{"formula": "amorphous InGaZnO_x (In/Ga/Zn molar ratio 4/2/3)", "case": "O atom (bonded to 2 In and 1 Zn; 2.88 Å from the defect) at interstitial H (charge -1; as a hydroxyl; nearest metals Zn at 2.6 Å, In at 2.6 Å, In at 2.7 Å, Ga at 2.8 Å and Ga at 3.1 Å)", "xc": "HSE06 on r2SCAN geometries", "remark": "such values missed their lab check; a learned potential made the glass; it may ionize in a larger cell; metals trap two of the electrons, and in HSE06 such forms are almost never as stable as charge +1", "quadrupole coupling C_Q of ¹⁷O [MHz]": 5.66}
{"formula": "amorphous indium-zinc oxide (2:1 In:Zn)", "case": "O atom (bonded to 3 In; 3.85 Å from the defect) at interstitial H (charge -1; as H on metal; nearest metals Zn at 1.7 Å, In at 1.8 Å, Zn at 3.0 Å, In at 3.2 Å and In at 3.3 Å)", "xc": "r2SCAN", "remark": "such values missed their lab check; a learned potential made the glass; usually not the lowest form at this charge", "quadrupole coupling C_Q of ¹⁷O [MHz]": 2.60, "field-gradient asymmetry η": 0.66}
{"formula": "amorphous InGaZnO_x (In/Ga/Zn molar ratio 1/1/2)", "case": "O atom (bonded to 2 In and 2 Zn; 2.96 Å from the defect) at an O vacancy holding one H (charge +1; as H on metal; the missing O was bonded to 1 In, 1 Ga and 2 Zn; nearest metals In at 2.0 Å, Zn at 2.3 Å, Zn at 2.4 Å, Ga at 2.7 Å and Zn at 3.5 Å)", "xc": "HSE06 on r2SCAN geometries", "remark": "such values missed their lab check; a learned potential made the glass; includes a lasting rearrangement of the glass", "quadrupole coupling C_Q of ¹⁷O [MHz]": 1.41}
{"formula": "InGaZnO4 in the amorphous state", "case": "O atom (bonded to 1 In and 3 Zn; 2.46 Å from the defect) at an O vacancy holding one H (charge +1; as H on metal; the missing O was bonded to 2 In and 2 Zn; nearest metals In at 2.0 Å, Zn at 2.2 Å, Zn at 2.2 Å, In at 2.6 Å and Zn at 3.2 Å)", "xc": "HSE06 on r2SCAN geometries", "remark": "such values missed their lab check; a learned potential made the glass", "quadrupole coupling C_Q of ¹⁷O [MHz]": 1.80}
{"formula": "amorphous InGaZnO_x (In/Ga/Zn molar ratio 5/1/3)", "case": "O atom (bonded to 3 In and 1 Zn; 3.70 Å from the defect) at interstitial H (charge +1; as a hydroxyl; nearest metals In at 2.3 Å, In at 2.5 Å, In at 2.6 Å, Ga at 2.6 Å and In at 3.2 Å)", "xc": "LAK on r2SCAN geometries", "remark": "such values missed their lab check; a learned potential made the glass", "quadrupole coupling C_Q of ¹⁷O [MHz]": 1.60}
{"formula": "amorphous In-Ga-Zn oxide (In:Ga:Zn = 3:2:1)", "case": "O atom (bonded to 1 In, 1 Ga and 1 Zn; 3.27 Å from the defect) at interstitial H (charge -1; as a hydroxyl; nearest metals Zn at 2.5 Å, Ga at 2.5 Å, In at 2.7 Å, In at 2.8 Å and Ga at 3.0 Å)", "xc": "LAK on r2SCAN geometries", "remark": "such values missed their lab check; a learned potential made the glass; metals trap two of the electrons, and in HSE06 such forms are almost never as stable as charge +1", "quadrupole coupling C_Q of ¹⁷O [MHz]": 4.21}
{"formula": "amorphous InGaZnO_x (In/Ga/Zn molar ratio 2/1/2)", "case": "O atom (bonded to 2 In and 1 Zn; 3.35 Å from the defect) at interstitial H (charge -1; as H on metal; nearest metals Zn at 1.7 Å, Zn at 1.7 Å, In at 2.7 Å, In at 3.2 Å and Zn at 3.4 Å)", "xc": "r2SCAN", "remark": "such values missed their lab check; a learned potential made the glass; usually not the lowest form at this charge", "quadrupole coupling C_Q of ¹⁷O [MHz]": 4.35, "field-gradient asymmetry η": 0.70}
{"formula": "amorphous InGaZnO_x (In/Ga/Zn molar ratio 2/2/1)", "case": "O atom (bonded to 1 In and 2 Ga at 1.86 to 2.16 Å), defect-free, quenched sample 4", "xc": "r2SCAN", "remark": "such values missed their lab check; a learned potential made the glass", "quadrupole coupling C_Q of ¹⁷O [MHz]": 4.92, "field-gradient asymmetry η": 0.79}